Calculated properties

a 3-layer stack of InSe in AbbA BccB AbbA stacking, sites lettered from the bottom, anions in capitals, doped by two symmetric gates, carriers at 300 K, atoms held fixed, steps are vacuum above minus below, each extrapolated to the plane midway between the outermost atoms
functional: rev-vdW-DF2 with spin-orbit coupling
remark: the same calculation in r2SCAN+rVV10 missed its lab check
potential jump when doped with 3×10¹³ e⁻/cm²: 0.0 mV

an antiparallel bilayer of HfS2 in AbC AcB stacking, sites lettered from the bottom, anions in capitals, doped by two symmetric gates, carriers at 300 K, atoms held fixed, steps are vacuum above minus below, each extrapolated to the plane midway between the outermost atoms
functional: rev-vdW-DF2 with spin-orbit coupling
remark: the same calculation in r2SCAN+rVV10 missed its lab check
potential jump when doped with 3×10¹³ e⁻/cm²: 10.1 mV

3-layer-thick WS2 nanosheet in AbA/BcB/CaC registry, registry given bottom first, anions in caps, symmetric dual-gate FET doping, electronic T = 300 K, frozen ions, top-minus-bottom vacuum offset with both sides extrapolated to the slab center (halfway between the outermost atoms)
functional: LDA
remark: the same calculation in r2SCAN+rVV10 missed its lab check
potential jump when doped with 3×10¹³ e⁻/cm²: -60.9 mV

4-layer stack of H-MoTe2 in AbA BcB CaC AbA stacking, registry given bottom first, anions in caps, symmetric dual-gate FET doping, electronic T = 300 K, frozen ions, top-minus-bottom vacuum offset with both sides extrapolated to the slab center (halfway between the outermost atoms)
functional: rev-vdW-DF2 with spin-orbit coupling
remark: the same calculation in r2SCAN+rVV10 missed its lab check
potential jump when doped with 3×10¹³ e⁻/cm²: -48.9 mV

a bilayer of α-In2Se3-type In2S3 (fourfold side down) on α-In2Se3-type In2S3 (fourfold side up) in AcBbA BcCaB stacking, sites lettered from the bottom, anions in capitals, doped by two symmetric gates, carriers at 300 K, atoms held fixed, steps are vacuum above minus below, each extrapolated to the plane midway between the outermost atoms
functional: rev-vdW-DF2 with spin-orbit coupling
remark: the same calculation in r2SCAN+rVV10 missed its lab check
potential jump when doped with 3×10¹³ e⁻/cm²: -2.5 mV

0°-aligned heterobilayer with a MoS2 bottom layer, a WS2 top layer and the stacking sequence AbA BcB, sites lettered from the bottom, anions in capitals, strained to a common lattice, doped by two symmetric gates, carriers at 300 K, atoms held fixed, steps are vacuum above minus below, each extrapolated to the plane midway between the outermost atoms
functional: rev-vdW-DF2
remark: the same calculation in r2SCAN+rVV10 missed its lab check
potential jump when doped with 3×10¹³ e⁻/cm²: 148.0 mV

antiparallel bilayer SnS2 with AbC AcB stacking, registry given bottom first, anions in caps, symmetric dual-gate FET doping, electronic T = 300 K, frozen ions, top-minus-bottom vacuum offset with both sides extrapolated to the slab center (halfway between the outermost atoms)
functional: rev-vdW-DF2 with spin-orbit coupling
remark: the same calculation in r2SCAN+rVV10 missed its lab check
potential jump when doped with 3×10¹³ e⁻/cm²: -19.8 mV

2L WSSe (SWSe–SeWS, AbA BcB stacking), registry given bottom first, anions in caps, symmetric dual-gate FET doping, electronic T = 300 K, frozen ions, top-minus-bottom vacuum offset with both sides extrapolated to the slab center (halfway between the outermost atoms)
functional: rev-vdW-DF2 with spin-orbit coupling
remark: the same calculation in r2SCAN+rVV10 missed its lab check
potential jump when doped with 3×10¹³ e⁻/cm²: -10.6 mV

a 4-layer stack of MoSe2 in AbA BcB AbA BcB stacking, sites lettered from the bottom, anions in capitals, doped by two symmetric gates, carriers at 300 K, atoms held fixed, steps are vacuum above minus below, each extrapolated to the plane midway between the outermost atoms
functional: LDA
remark: the same calculation in r2SCAN+rVV10 missed its lab check
potential jump when doped with 3×10¹³ e⁻/cm²: -54.7 mV

a 3-layer stack of WSe2 in AbA CaC AbA stacking, sites lettered from the bottom, anions in capitals, doped by two symmetric gates, carriers at 300 K, atoms held fixed, steps are vacuum above minus below, each extrapolated to the plane midway between the outermost atoms
functional: rev-vdW-DF2 with spin-orbit coupling
remark: the same calculation in r2SCAN+rVV10 missed its lab check
potential jump when doped with 3×10¹³ e⁻/cm²: 0.0 mV

antiparallel WSe2/MoSe2 van der Waals bilayer with stacking sequence AbA/BaB (bottom layer first), sites lettered from the bottom, anions in capitals, strained to a common lattice, doped by two symmetric gates, carriers at 300 K, atoms held fixed, steps are vacuum above minus below, each extrapolated to the plane midway between the outermost atoms
functional: rev-vdW-DF2
remark: the same calculation in r2SCAN+rVV10 missed its lab check
potential jump when doped with 3×10¹³ e⁻/cm²: -120.8 mV

4L-MoS2 with an AbA–BcB–CaC–AbA stacking sequence, registry given bottom first, anions in caps, symmetric dual-gate FET doping, electronic T = 300 K, frozen ions, top-minus-bottom vacuum offset with both sides extrapolated to the slab center (halfway between the outermost atoms)
functional: r2SCAN+rVV10
remark: this method missed its lab check
potential jump when doped with 3×10¹³ e⁻/cm²: -21.2 mV